Computed values

PBEsol on HSE06 geometries predicts that the silicon-nitrogen pair (Si_Y–N_O) in cubic yttrium oxide [Ia-3] (charge +3, spin 1/2, on the Y site with 6 O at a mean 2.28 Å, about C1 symmetry, nucleus: Y with 6 O at 2.17 to 2.66 Å, 3.48 Å from the atom with the most spin) (remark: the isotropic part lacks core polarization) has an A_iso(⁸⁹Y) of -5.03 MHz and a ⁸⁹Y dipolar hyperfine coupling constant T (A∥ = A_iso + 2T) of -1.04 MHz.